r2SCAN gives an O atom (bonded to 1 In and 3 Zn at 1.99 to 2.12 Å) in amorphous InZnO_x (In/Zn = 1/5) (defect-free quenched configuration #1) (remark: such values missed their lab check; a learned potential made the glass) a ¹⁷O NMR quadrupolar coupling parameter C_Q of -3.68 MHz and an asymmetry parameter η of the electric field gradient tensor of 0.73.
HSE06 on r2SCAN geometries gives an O atom (bonded to 2 In and 1 Ga at 1.86 to 2.09 Å) in a-InGaZnO (In:Ga:Zn = 1:1:2) (defect-free quenched configuration #3) (remark: such values missed their lab check; a learned potential made the glass) a ¹⁷O NMR quadrupolar coupling parameter C_Q of 5.61 MHz.